Calculated properties

Sr2Ni3 (P-3m1) / r²SCAN / electronic DOS in a window of about ±0.2 eV centered on the Fermi energy: 0.820 states/eV per atom / polycrystalline shear modulus in the Voigt-Reuss-Hill approximation: 18.19 GPa / modulus of elasticity (Hill average): 47.46 GPa / elastic modulus C11: 120.2 GPa / elastic modulus C12: 40.34 GPa / elastic modulus C13: 6.62 GPa
monoclinic P1 Pd3 Pt1 (C2/m) / mBEEF / electronic DOS in a window of about ±0.2 eV centered on the Fermi energy: 0.402 states/eV per atom
orthorhombic Al2 Ga3 Hf3 (Pmmm) / mBEEF / electronic DOS in a window of about ±0.2 eV centered on the Fermi energy: 0.449 states/eV per atom
rhombohedral S1 Se1 V1 (R3̄m) / LDA / electronic DOS in a window of about ±0.2 eV centered on the Fermi energy: 0.815 states/eV per atom
hexagonal Ir1 Si1 (P6₃/mmc) / optB88-vdW / electronic DOS in a window of about ±0.2 eV centered on the Fermi energy: 0.353 states/eV per atom / Fermi-surface average of v_F: 8.210 10⁵ m/s / polycrystalline shear modulus in the Voigt-Reuss-Hill approximation: 73.05 GPa / modulus of elasticity (Hill average): 196.5 GPa / elastic modulus C11: 259.3 GPa / elastic modulus C12: 194.8 GPa
hexagonal Al3 Ir2 Rh1 Zr3 (P6̄2m) / PBEsol / electronic DOS in a window of about ±0.2 eV centered on the Fermi energy: 0.531 states/eV per atom
Nb2V3Fe (R-3m), +1.6% biaxial strain in the (0001) plane, other dimensions held / PBEsol (remark: doubtful: the average over energy may be far from the value at the Fermi level itself, and can even change the other way) / electronic DOS in a window of about ±0.2 eV centered on the Fermi energy: 0.960 states/eV per atom
PdSi2 (I4/mmm) / LDA / electronic DOS in a window of about ±0.2 eV centered on the Fermi energy: 0.445 states/eV per atom / Fermi-surface average of v_F: 7.102 10⁵ m/s